F at a vacancy trap on the N sublattice of NbN (niobium nitride) (No. 187) (F with 6 Nb and 8 N neighbors) was studied in DFT-r2SCAN, where its vibrational energy ħω of F in the fixed host (lowest of three modes) equals 43 meV, its vibrational energy ħω of F in the fixed host (middle of three modes) equals 43 meV and its vibrational energy ħω of F in the fixed host (highest of three modes) equals 44 meV. F trapped at a vacancy of Ti in Ti2AlC (P63/mmc) (F next to 3 Ti, one Al atom moved from its own site to a site of Ti) was studied in DFT-r2SCAN, where its vibrational energy ħω of F in the fixed host (lowest of three modes) equals 34 meV, its vibrational energy ħω of F in the fixed host (middle of three modes) equals 34 meV and its vibrational energy ħω of F in the fixed host (highest of three modes) equals 44 meV.